compound & symmetry & theory & D(E) averaged from about 0.2 eV below to about 0.2 eV above EF [states/eV per atom] \\
\hline
intermetallic ScHf₄Rh₅ & P4/mmm, No. 123 & r2SCAN+SOC & 0.819 \\